Simulation summary

[r2SCAN+rVV10] rock-salt HgO (space group Fm-3m) (remark: doubtful: it includes the strain energy of another functional's geometry): energy relative to the P3221 structure = 111.7 meV/atom